Calculated properties

compound & system & functional & remark & E$_{ads}$ − E$_{ads}$(clean surface), positive if weaker [eV] \\
\hline
SiH$_{3}$ adsorbed on the Mo(110) surface with 2.3 preadsorbed acetylacetonate ligands per nm² & 1.75 nm² cell, acac: acetylacetonate & rev-vdW-DF2 & this method missed its lab check on clean surfaces; the layer has a lower arrangement that the search missed; the clean surface's cell may differ in width & 0.19 \\